Simulation summary

At the TM level, the neutral selenium vacancy (V_{Se}) (site 2 of 2) in Y2Se3 (No. 12) (Se-rich environment, 30 atoms per supercell) (remark: doubtful: it includes the strain energy of another functional's geometry) shows a defect formation energy of 4.5 eV.

At the PET-OMat-S (machine-learned potential) level, the neutral cadmium vacancy (V_{Cd}) in Be2CdZn2Se5 (No. 160) (40-site supercell, all Δμ = 0 relative to the elemental phases) shows a defect formation energy of 1.8 eV.

According to LDA, the neutral arsenic vacancy (V_{As}) (site 3 of 4) in In5Al2As7 (No. 119) (28-site supercell, all Δμ = 0 relative to the elemental phases) (remark: doubtful: it includes the strain energy of another functional's geometry) has a defect formation energy of 3.0 eV.

According to HSE06, neutral antisite copper on the yttrium sublattice (Cu_{Y}) (18-fold site) in Y2Pt5Cu5 (No. 47) (24-site supercell, all Δμ = 0 relative to the elemental phases) (remark: doubtful: it includes the strain energy of another functional's geometry) has a defect formation energy of 4.5 eV.

According to r2SCAN, a neutral Cd-on-S antisite in CdHg2STe2 (C2) (24-atom cell, from the pure elements) has a defect formation energy of 1.5 eV.

At the LDA level, a neutral O interstitial in Mg4AuSn (R-3m) (24-atom cell, from the pure elements) (remark: doubtful: it includes the strain energy of another functional's geometry) shows a defect formation energy of -3.4 eV.

According to r2SCAN, the neutral vanadium vacancy (Vac_{V}) in CsVI3 (No. 194) (30-site supercell, all Δμ = 0 relative to the elemental phases) (remark: not the ground state) has a defect formation energy of 1.7 eV.

According to r2SCAN-L, neutral antisite iridium on the ruthenium sublattice (Ir_{Ru}) in VRuIr6 (No. 123) (32-site supercell, all Δμ = 0 relative to the elemental phases) (remark: doubtful: it includes the strain energy of another functional's geometry) has a defect formation energy of 0.2 eV.

According to WC, neutral antisite sulfur on the arsenic sublattice (S_{As}) (site 1 of 2) in Y8SiAs4S3 (No. 166) (32-site supercell, all Δμ = 0 relative to the elemental phases) (remark: doubtful: it includes the strain energy of another functional's geometry) has a defect formation energy of -1.2 eV.

According to r2SCAN+SOC, a neutral Hf-on-V antisite (site 2 of 3) in HfNb2V3N6 (P3m1) (48-atom cell, from the pure elements) has a defect formation energy of -1.3 eV.

According to r2SCAN+SOC, the neutral germanium vacancy (V_{Ge}) in Ti3Ge (No. 223) (Ge-rich environment, 32 atoms per supercell) has a defect formation energy of 4.5 eV.

At the r2SCAN level, the neutral gallium vacancy (V_{Ga}) (site 1 of 4) in La2NiGa10 (No. 139) (26-site supercell, all Δμ = 0 relative to the elemental phases) shows a defect formation energy of 0.5 eV.

At the r2SCAN+rVV10 level, the neutral titanium vacancy (V_{Ti}) in TiCuAl (No. 187) (36-site supercell, all Δμ = 0 relative to the elemental phases) shows a defect formation energy of 2.9 eV.

According to HSE06, the neutral cadmium vacancy (V_{Cd}) (site 3 of 3) in Cd3Hg3S5Se (No. 1) (36-site supercell, all Δμ = 0 relative to the elemental phases) (remark: doubtful: it includes the strain energy of another functional's geometry) has a defect formation energy of 4.7 eV.

According to PBEsol, neutral oxygen at an interstitial site (O_{i}) in TiIrP (No. 62) (24-site supercell, all Δμ = 0 relative to the elemental phases) has a defect formation energy of -0.6 eV.

At the PET-OMat-S (machine-learned potential) level, neutral antisite aluminum on the ruthenium sublattice (Al_{Ru}) (site 1 of 2) in Ru2RhCo3Al6 (No. 6) (36-site supercell, all Δμ = 0 relative to the elemental phases) shows a defect formation energy of 1.3 eV.

According to SG4, the neutral silver vacancy (V_{Ag}) (site 5 of 7) in Ag14GaSn (No. 38) (32-site supercell, all Δμ = 0 relative to the elemental phases) (remark: doubtful: it includes the strain energy of another functional's geometry) has a defect formation energy of 1.3 eV.

According to PBEsol, the neutral thallium vacancy (V_{Tl}) (site 2 of 2) in Tl2BiAsTe4 (No. 10) (32-site supercell, all Δμ = 0 relative to the elemental phases) (remark: doubtful: the cell's symmetry or starting geometry may have kept it from a lower structure) has a defect formation energy of 0.8 eV.

At the r2SCAN level, a neutral Br vacancy in CsInBr3 (R-3) (30-atom cell, from the pure elements) shows a defect formation energy of 2.4 eV.

According to r2SCAN, the neutral vanadium vacancy (Vac_{V}) (next to 6 S) in W2V2S5Se3 (No. 156) (36-site supercell, all Δμ = 0 relative to the elemental phases) (remark: doubtful: it includes the strain energy of another functional's geometry) has a defect formation energy of 5.6 eV.

According to GAM, the neutral strontium vacancy (V_{Sr}) in SrHfIr2Al (No. 119) (25-site supercell, all Δμ = 0 relative to the elemental phases) (remark: doubtful: it includes the strain energy of another functional's geometry) has a defect formation energy of 2.4 eV.

According to PBEsol, a neutral F vacancy (site 2 of 3) in BaSn2F5I (Pmma) (36-atom cell, from the pure elements) has a defect formation energy of 5.0 eV.

According to MACE-MPA-0+D3(BJ) (machine-learned potential), a neutral Mg vacancy (6-fold site) in Mg2GaAl3O8 (R3m) (56-atom cell, from the pure elements) has a defect formation energy of 8.2 eV.

At the HSE06 level, neutral copper at an interstitial site (Cu_{i}) in Cd2STe (No. 160) (48-site supercell, all Δμ = 0 relative to the elemental phases) (remark: doubtful: it includes the strain energy of another functional's geometry) shows a defect formation energy of 1.6 eV.

According to optPBE-vdW, a neutral Ga interstitial in Ba6GaSb2 (P31m) (27-atom cell, from the pure elements) (remark: doubtful: it includes the strain energy of another functional's geometry) has a defect formation energy of -0.6 eV.

According to vdW-DF2, the neutral gallium vacancy (V_{Ga}) (next to 6 Cu, 7 Ga and 1 Sc) in ScCu5Ga7 (No. 5) (26-site supercell, all Δμ = 0 relative to the elemental phases) (remark: doubtful: it includes the strain energy of another functional's geometry) has a defect formation energy of 0.0 eV.

At the LDA level, neutral antisite aluminum on the antimony sublattice (Al_{Sb}) (site 5 of 6) in InGa4AlSb6 (No. 6) (24-site supercell, all Δμ = 0 relative to the elemental phases) (remark: doubtful: it includes the strain energy of another functional's geometry) shows a defect formation energy of 1.4 eV.

According to r2SCAN, the neutral fluorine vacancy (V_{F}) in a sheet of ZrF4 (Zr-rich environment, 40 atoms per supercell) (remark: doubtful: it includes the strain energy of another functional's geometry) has a defect formation energy of 1.3 eV.

According to PBEsol, neutral antisite silver on the gold sublattice (Ag_{Au}) in NiAuAgIn2 (No. 156) (30-site supercell, all Δμ = 0 relative to the elemental phases) has a defect formation energy of 0.3 eV.

According to optB88-vdW, a neutral Cu-on-Y antisite in Y2Pt3CuGe4 (P-4m2) (30-atom cell, from the pure elements) (remark: doubtful: it includes the strain energy of another functional's geometry) has a defect formation energy of 4.2 eV.

At the PBEsol level, the neutral palladium vacancy (V_{Pd}) in Sr2PdAg3Sb4 (No. 115) (40-site supercell, all Δμ = 0 relative to the elemental phases) shows a defect formation energy of 1.1 eV.

At the r2SCAN+SOC level, neutral nitrogen at an interstitial site (N_{i}) in Zr3Rh2AuAl3 (No. 189) (27-site supercell, all Δμ = 0 relative to the elemental phases) (remark: doubtful: it includes the strain energy of another functional's geometry) shows a defect formation energy of -0.9 eV.